Simulation summary

SiO<sub>2</sub>(101) (α-cristobalite, single SiOH: 4.9 nm⁻²), C atom (in C5H5Mn; bonded to H, 2 C and Mn; one of 5 alike) of the adsorbed product of the step O-H* + MnCp2 → O-Mn(C5H5)* + CpH, at a coverage of 0.61/nm² / PBEsol ΔSCF on r2SCAN+rVV10 geometries (remark: its lab check passed, but had no case like this; the product may have lower forms) / core-level C 1s binding energy (from the vacuum level of the adsorbate-free surface, calibrated to one measured line): 289.84 eV
Cl/Si<sub>0.5</sub>Ge<sub>0.5</sub>(100)-(2×1) with two Cl per dimer, one on each atom, C atom (in C2H6Al; bonded to 3 H and Al; one of 2 alike) of reacted AlMe3 (split into C2H6AlCl (with Cl from the slab, on Cl) and CH3 (on Si)), at a coverage of 0.82/nm² / HSE06 ΔSCF on r2SCAN+rVV10 geometries (remark: its lab check passed, but had no case like this; one random arrangement of the alloy; other products may be lower) / core-level C 1s binding energy (from the vacuum level of the adsorbate-free surface, calibrated to one measured line): 288.52 eV
β-Si<sub>3</sub>N<sub>4</sub>(0001) surface with 6.0 NH<sub>2</sub> and 6.0 NH groups per nm², C atom (in C4H13N2Si; bonded to 3 H and C; one of 2 alike) of the adsorbed product of the step N-SiH2(NEt2)* + NH2 → N-SiH(NH2)(NEt2)* + H (earlier: SiH2(NEt2)2 binds at N-H and loses NEt2 as HNEt2), at a coverage of 0.67/nm² / PBEsol ΔSCF on r2SCAN+rVV10 geometries (remark: its lab check passed, but had no case like this; the product may have lower forms) / core-level C 1s binding energy (from the vacuum level of the adsorbate-free surface, calibrated to one measured line): 289.23 eV
adsorbate-free Mo(110), C atom (bonded to 2 H, N and C; C-N 1.47 Å, C-C 1.52 Å; one of 5 alike) of intact adsorbed Hf(NEt2)4, at a coverage of 0.65/nm² / RPBE ΔSCF on r2SCAN+rVV10 geometries (remark: its lab check passed, but had no case like this) / core-level C 1s binding energy (from the Fermi level, calibrated to one measured line): 285.63 eV
dimerized Si(100) (2×1) with a monolayer of H, one on each dimer atom, C atom (in C5H12CuNO; bonded to 3 H and C) of the adsorbed product of the step Si-H* + Cu(dmap)2 → Si-Cu(dmap)* + Hdmap (dmap = 1-dimethylamino-2-propoxo), at a coverage of 0.85/nm² / r2SCAN ΔSCF on r2SCAN+rVV10 geometries (remark: its lab check passed, but had no case like this; the product may have lower forms) / core-level C 1s binding energy (from the vacuum level of the adsorbate-free surface, calibrated to one measured line): 289.20 eV
Ru(0001) slab with H adatoms in threefold fcc sites at full monolayer coverage, C atom (bonded to F, and to 3 Ru of the surface) of intact adsorbed CF, at a coverage of 0.99/nm² / PBEsol ΔSCF on r2SCAN+rVV10 geometries (remark: its lab check passed, but had no case like this; at best metastable, as a reacted form is lower; a bond of the surface opens) / core-level C 1s binding energy (from the Fermi level, calibrated to one measured line): 285.23 eV
adsorbate-free Cu(111), C atom (in C11H10Co2O5; bonded to 2 C and 2 Co) of the adsorbed product of the step CCTBA → CO* + C11H10Co2O5* (CCTBA dissociates at its Co-C bond), at a coverage of 1.14/nm² / PBEsol ΔSCF on r2SCAN+rVV10 geometries (remark: its lab check passed, but had no case like this; the product may have lower forms) / core-level C 1s binding energy (from the Fermi level, calibrated to one measured line): 284.13 eV
clean Ge(100)-p(2×2) with buckled dimers, C atom (in C6H18HfN3; bonded to 3 H and N; C-N 1.45 Å; one of 2 alike) of the adsorbed product of the step Hf(NMe2)3* → Hf(NMe2)2* + NMe2* (earlier: Hf(NMe2)4 dissociates at its bond to NMe2), at a coverage of 0.78/nm² / HSE06 ΔSCF on r2SCAN+rVV10 geometries (remark: its lab check passed, but had no case like this; the product may have lower forms) / core-level C 1s binding energy (from the vacuum level of the adsorbate-free surface, calibrated to one measured line): 290.44 eV
clean TiN(100) slab, C atom (in CH3; bonded to 3 H, and to Ti of the surface) of the adsorbed product of the step InMe3 → InMe2* + Me*, at a coverage of 0.86/nm² / RPBE ΔSCF on r2SCAN+rVV10 geometries (remark: its lab check passed, but had no case like this; the product may have lower forms) / core-level C 1s binding energy (from the Fermi level, calibrated to one measured line): 282.95 eV
bare CoSi<sub>2</sub>(111) slab whose topmost trilayer is Si–Co–Si, C atom (bonded to H and 2 C, and to Si and Co of the surface) of intact adsorbed NiCp2, at a coverage of 0.91/nm² / r2SCAN ΔSCF on r2SCAN+rVV10 geometries (remark: its lab check passed, but had no case like this; partly dissociated, with a bond stretched by over 18%) / core-level C 1s binding energy (from the Fermi level, calibrated to one measured line): 284.41 eV
hydroxylated wurtzite ZnO(10-10), with 3.0 terminal OH, 3.0 bridging OH and 3.0 H2O per nm², C atom (in C2H5Zn; bonded to 2 H, C and Zn) of the adsorbed product of the step O-H* + ZnEt2 → O-ZnEt* + C2H6, coverage 0.75 per nm² / r2SCAN ΔSCF on r2SCAN+rVV10 geometries (remark: its lab check passed, but had no case like this; the product may have lower forms) / core-level C 1s binding energy (from the vacuum level of the adsorbate-free surface, calibrated to one measured line): 288.47 eV
hydroxylated α-Al<sub>2</sub>O<sub>3</sub>(0001) surface with 15.3 bridging OH groups per nm², C atom (in C10H24N3W; bonded to 3 H and C; one of 6 alike) of the adsorbed product of the step O-H* + W(NtBu)2(NMe2)2 → O-W(NtBu)2(NMe2)* + HNMe2, at a coverage of 0.73/nm² / PBEsol ΔSCF on r2SCAN+rVV10 geometries (remark: its lab check passed, but had no case like this; the product may have lower forms) / core-level C 1s binding energy (from the vacuum level of the adsorbate-free surface, calibrated to one measured line): 288.58 eV
clean (-111) face of ZrO<sub>2</sub> in the monoclinic phase, C atom (bonded to O and 2 C, and to O of the surface) of intact adsorbed acetone, at a coverage of 0.75/nm² / r2SCAN ΔSCF on r2SCAN+rVV10 geometries (remark: its lab check passed, but had no case like this; a bond of the surface opens) / core-level C 1s binding energy (from the vacuum level of the adsorbate-free surface, calibrated to one measured line): 292.55 eV
bare anatase TiO2(101), C atom (bonded to H and 2 C; one of 3 alike) of intact adsorbed pyridine, coverage 0.86 per nm² / HSE06 ΔSCF on r2SCAN+rVV10 geometries / core-level C 1s binding energy (from the vacuum level of the adsorbate-free surface, calibrated to one measured line): 290.97 eV
clean RuAl(110) slab, C atom (bonded to 3 C, and to Ru of the surface) of intact adsorbed (2,4-dimethylpentadienyl)(ethylcyclopentadienyl)ruthenium, at a coverage of 1.00/nm² / PBEsol ΔSCF on r2SCAN+rVV10 geometries (remark: its lab check passed, but had no case like this; partly dissociated, with a bond stretched by over 18%) / core-level C 1s binding energy (from the Fermi level, calibrated to one measured line): 284.80 eV
bare Rh(111), C atom (in C4CrO4; bonded to O and Cr) of reacted Cr(CO)6 (split into C4CrO4 (on Rh) and 2 × CO (on Rh)), coverage 1.01 per nm² / RPBE ΔSCF on r2SCAN+rVV10 geometries (remark: its lab check passed, but had no case like this; other products may be lower) / core-level C 1s binding energy (from the Fermi level, calibrated to one measured line): 285.15 eV
GaN(0001), with OH on three in four of the top Ga atoms and H2O on the rest, C atom (in C3H9Si; bonded to 3 H and Si; one of 3 alike) of reacted SiMe3Cl (split into C3H10OSi (with OH from the slab, with no bond to the surface) and Cl (on Ga)), coverage 0.95 per nm² / r2SCAN ΔSCF on r2SCAN+rVV10 geometries (remark: its lab check passed, but had no case like this; the slab has an unscreened polarization field; the surface is metastable, as it has a lower form; the slab's own field lowers the top's lines by roughly 0.2 eV against the substrate's; other products may be lower) / core-level C 1s binding energy (from the vacuum level of the adsorbate-free surface, calibrated to one measured line): 289.17 eV
bare cubic TaN(100), distorted, C atom (bonded to 3 C) of intact adsorbed Pt(MeCp)Me3, coverage 0.65 per nm² / r2SCAN ΔSCF on r2SCAN+rVV10 geometries (remark: its lab check passed, but had no case like this; the thin slab distorts; the surface is metastable, as it has a lower form; partly dissociated, with a bond stretched by over 18%; the slab is probably too thin, so it may be 0.4 eV off) / core-level C 1s binding energy (from the Fermi level, calibrated to one measured line): 284.65 eV
hydroxyl-covered m-HfO<sub>2</sub>(-111) with terminal OH at 2.3/nm², bridging OH at 2.3/nm² and H<sub>2</sub>O at 2.3/nm², C atom (in C5H7O2; bonded to O and 2 C; one of 2 alike) of reacted acetylacetone (enol) (split into C5H7O2 (on Hf) and H (on O)), at a coverage of 0.76/nm² / PBEsol ΔSCF on r2SCAN+rVV10 geometries (remark: its lab check passed, but had no case like this; other products may be lower) / core-level C 1s binding energy (from the vacuum level of the adsorbate-free surface, calibrated to one measured line): 291.78 eV
AlN(0001) slab with three F adatoms per four first-layer Al atoms, C atom (bonded to 3 H and C) of intact adsorbed EtOH, at a coverage of 1.00/nm² / HSE06 ΔSCF on r2SCAN+rVV10 geometries (remark: its lab check passed, but had no case like this; the slab has an unscreened polarization field; the slab's own field lowers the top's lines by roughly 0.55 eV against the substrate's; a bond of the surface opens) / core-level C 1s binding energy (from the vacuum level of the adsorbate-free surface, calibrated to one measured line): 290.74 eV
bare Pt(111), C atom (in C9H15Pt; bonded to 3 H and Pt; 5.7 Å above the adsorbate-free surface's top heavy atom) of the adsorbed product of the step Pt(MeCp)Me3 → C9H15Pt* + H* (Pt(MeCp)Me3 dissociates at a C-H bond of the ring's methyl), coverage 0.94 per nm² / PBEsol ΔSCF on r2SCAN+rVV10 geometries (remark: its lab check passed, but had no case like this; the program warned about the relaxation's electronic state; the product may have lower forms; a charge-transfer final state, so the main line may lie higher) / core-level C 1s binding energy (from the Fermi level, calibrated to one measured line): 283.86 eV
adsorbate-free Ta(110), C atom (in C8H13Pt; bonded to H, 2 C and Pt, and to Ta of the surface) of reacted Pt(MeCp)Me3 (split into C8H13Pt (on Ta) and CH3 (on Ta)), at a coverage of 0.81/nm² / r2SCAN ΔSCF on r2SCAN+rVV10 geometries (remark: its lab check passed, but had no case like this; other products may be lower) / core-level C 1s binding energy (from the Fermi level, calibrated to one measured line): 284.31 eV
bare diamond(100), with symmetric dimers (2×1), C atom (bonded to 3 H and C; C-C 1.51 Å) of intact adsorbed acetylacetone (enol), at a coverage of 0.99/nm² / r2SCAN ΔSCF on r2SCAN+rVV10 geometries (remark: at best metastable, as a reacted form is lower) / core-level C 1s binding energy (from the vacuum level of the adsorbate-free surface, calibrated to one measured line): 289.72 eV / core-level C 1s binding-energy shift (relative to the substrate's own line): -1.24 eV / initial-state part of the C 1s shift (relative to the substrate's own line): -2.17 eV / final-state (screening) part of the C 1s shift (relative to the substrate's own line): 0.93 eV
hydroxyl-terminated beta-Ga<sub>2</sub>O<sub>3</sub> (010) surface carrying 5.8 OH/nm² at terminal sites and 5.8 OH/nm² at bridging sites, C atom (in C2H3O2; bonded to 2 O and C) of the adsorbed product of the step OH* + AcOH → OAc* + H2O, at a coverage of 0.73/nm² / r2SCAN ΔSCF on r2SCAN+rVV10 geometries (remark: its lab check passed, but had no case like this; the product may have lower forms; less sure, as electrons probably drifted into a level that the hole pulls down) / core-level C 1s binding energy (from the vacuum level of the adsorbate-free surface, calibrated to one measured line): 293.83 eV
bare (11-20) face of 4H-SiC, C atom (bonded to H and 2 C, and to Si of the surface) of intact adsorbed acetylacetone (enol), at a coverage of 0.93/nm² / PBEsol ΔSCF on r2SCAN+rVV10 geometries (remark: at best metastable, as a reacted form is lower) / core-level C 1s binding energy (from the vacuum level of the adsorbate-free surface, calibrated to one measured line): 289.21 eV / core-level C 1s binding-energy shift (relative to the substrate's own line): 1.11 eV
adsorbate-free Ni(111), C atom (in C2H5S; bonded to 3 H and C) of reacted EtSH (split into C2H5S (on Ni) and H (on Ni)), at a coverage of 1.20/nm² / r2SCAN ΔSCF on r2SCAN+rVV10 geometries (remark: its lab check passed, but had no case like this; other products may be lower; the hole is probably overscreened in this small cell) / core-level C 1s binding energy (from the Fermi level, calibrated to one measured line): 284.88 eV
amorphous Ta2O5 with 4.7 OH per nm², C atom (in C8H24N4Ta; bonded to 3 H and N; one of 8 alike) of the adsorbed product of the step O-H* + Ta(NMe2)5 → O-Ta(NMe2)4* + HNMe2, coverage 0.79 per nm² / HSE06 ΔSCF on r2SCAN+rVV10 geometries (remark: its lab check passed, but had no case like this; one small patch, and a learned potential made the glass; the surface is metastable, as it has a lower form; the product may have lower forms) / core-level C 1s binding energy (from the vacuum level of the adsorbate-free surface, calibrated to one measured line): 289.77 eV
m-HfO<sub>2</sub>(010) between Pt(111) electrodes, added C atom (bonded to 3 Pt at 1.98 to 2.06 Å and 2 Hf at 2.38 to 2.66 Å; 1.3 Å outside the electrode's outer plane) at C on O's site (1.3 Å outside the electrode's outer plane) in a stack / PBEsol ΔSCF on r2SCAN geometries (remark: atoms' shifts narrowly missed their lab check; one small model of the interface; atoms move off their sites; the oxide's binding energies are probably too high) / core-level C 1s binding energy (from the Fermi level, calibrated to one measured line): 284.00 eV